Computed values

CaTiV2O7 (Pnma, orthorhombic) by r2SCAN+U → magnetic moment per atom 0.00 μB/atom
LiMnPO4 (Imma) by r2SCAN+U → magnetic moment per atom 0.00 μB/atom
Sr3SnTe4 (R-3m, rhombohedral) by DFT-HSE06 → magnetic moment per atom 0.00 μB/atom
Ag2Nb2WO8F2 (Pc) by DFT-r2SCAN → magnetic moment per atom 0.00 μB/atom